DFT results

| crystal | case | method | remark | log10 of net reaction events per site per second at 150 °C, disregarding competing reactions | log10 of net reaction events per site per second at 250 °C, disregarding competing reactions | log10 of net reaction events per site per second at 350 °C, disregarding competing reactions |
|---|---|---|---|---|---|---|
| amorphous HfO₂ film surface with an areal OH density of 6.7/nm² | reaction O-H* + HfCp(OMe)3 → O-Hf(OMe)3* + CpH (HfCp(OMe)3 = (cyclopentadienyl)trimethoxohafnium) at a full inhibitor layer of butanethiol (bound by BuSH + OH* → C4H9S* + H2O; 3.3 per nm²), 1.19 nm² supercell, gas pressure 10 Pa | transition-state theory on optB88-vdW//r²SCAN+rVV10 | not checked against measurements; one patch of a glass that a learned potential made; with estimated vibrations | -11.9 | -11.0 | -10.4 |